Calculated properties

Formula  Symmetry  Functional  Formation energy [eV/atom]
Y<sub>9</sub>ZnGa<sub>2</sub>  #65  PBEsol  -0.26